Compound & Space group & Case & Functional & Result \\
\hline
Cu$_{2}$AuTaTe$_{4}$ & P$\bar{4}$2m & - & r2SCAN+rVV10 & bulk modulus K 37 GPa \\
scandium(III) sulfide & Pnma & - & DFT-r2SCAN & bulk modulus K 92 GPa \\
Fe$_{7}$Ni$_{8}$Ge$_{8}$ & F$\bar{4}$3m & - & DFT-r2SCAN & bulk modulus K 141 GPa \\
Sc$_{5}$Zr$_{5}$N$_{4}$ (10$\bar{1}$6) surface & P$\bar{3}$m1 & - & DFT-PBEsol & work function Φ 3.37 eV \\
ScPtAl & Pnma & - & DFT-r2SCAN & line resistivity at 8 nm linewidth and 300 K (square cross-section, r2SCAN) 37.4 micro-ohm cm \\
NiPdAl2Si2 & P-4m2 & - & DFT-r2SCAN & rigidity modulus 66 GPa; Young's modulus 172 GPa \\
tetragonal tungsten bronze barium sodium niobate & P4bm & - & DFT-r2SCAN & self-trapped electron level depth 0.64 eV; E$_{ST}$ (electron) 0.23 eV; Nb-centered electron polaron level depth 0.64 eV \\
La3Y3IrGa2 & P-62m & (11-21) surface & DFT-PBEsol & E$_{surf}$ 1.02 J/m² \\
K$_{2}$Ba$_{3}$Zr$_{2}$Nb$_{14}$O$_{23}$F$_{2}$ (001) surface & I4/mmm & - & DFT-r2SCAN & work function Φ 1.72 eV \\
W$_{2}$B$_{3}$ & Cmcm & - & DFT-r2SCAN & magnetic moment per atom 0.00 Bohr magnetons per atom \\
LiRh$_{4}$In$_{5}$ & P4/m & - & r2SCAN+rVV10 & rigidity modulus 42 GPa; Young's modulus 113 GPa \\
CsPt$_{4}$Si$_{4}$ (110) surface & I4/m & - & DFT-r2SCAN & E$_{surf}$ 0.76 J/m² \\
K$_{2}$NaSr$_{2}$GaAs$_{2}$Te$_{2}$ & Ibam & - & DFT-r2SCAN & theoretical density 3.86 g/cm^3; ΔE vs. competing phases 83 meV/atom; cohesion energy 3.09 eV per atom \\
RhPdAl$_{2}$ & Pmma & - & DFT-r2SCAN & rigidity modulus 42 GPa; Young's modulus 117 GPa \\
Ta7V7MoO37(TeO3) & Cm & - & r2SCANh & computed band gap E$_{g}$ 3.24 eV \\
Y2Zr4C5ClF & R3m & - & r2SCAN+rVV10 & rigidity modulus 73 GPa; Young's modulus 178 GPa \\
NaSiSe$_{2}$ & P2/m & - & DFT-HSE06 & computed band gap E$_{g}$ 1.82 eV \\
HfPtSi & Pnma & neutral vacant hafnium site (Va$_{Hf}$), Hf-rich & DFT-r2SCAN & formation energy E$_{f}$ 3.62 eV \\
AgScTe$_{2}$ & P3m1 & - & HSE06 with spin-orbit coupling & computed band gap E$_{g}$ 0.93 eV \\
triclinic F30H24Mg9N6Rb3RuTl & P1, triclinic & - & DFT-HSE06 & computed smallest valence-to-conduction band separation at the same k-point 4.20 eV; computed band gap in the presence of spin-orbit coupling 4.08 eV; theoretical density 3.54 g/cm^3; ΔE vs. competing phases 38 meV/atom \\
SrHgO$_{2}$ & R$\bar{3}$m & - & DFT-r2SCAN & theoretical density 6.57 g/cm^3; cohesion energy 3.84 eV per atom \\
SrNdGaO$_{4}$ & P2$_{1}$/c & - & DFT-r2SCAN & bulk modulus K 124 GPa \\
K$_{4}$Ti$_{9}$Sb$_{6}$Te$_{6}$ & R$\bar{3}$m & - & r2SCAN+rVV10 & V/N 26.9 Å^3/atom \\
CaSn$_{2}$N$_{2}$ & R$\bar{3}$m & - & DFT-HSE06 & computed smallest valence-to-conduction band separation at the same k-point 1.92 eV \\